First-principles data

At the HSE06 ΔSCF on r2SCAN+rVV10 geometries level, a surface Hf atom (bonded to 6 O, and to O of the adsorbate; 0.8 Å below the adsorbate-free surface's top heavy atom; one of 2 alike) beside reacted hexafluoroacetylacetone (enol) (split into C5HF6O2 (on Hf) and H (on O)) on clean m-HfO<sub>2</sub>(-111) (areal coverage of 0.76 per square nanometer) (remark: its lab check passed, but had no case like this; other products may be lower; less sure for a transition metal in a compound) shows a hafnium 4f7/2 core-electron binding energy shift (ΔCEBE) from the same level in the substrate of -0.13 eV.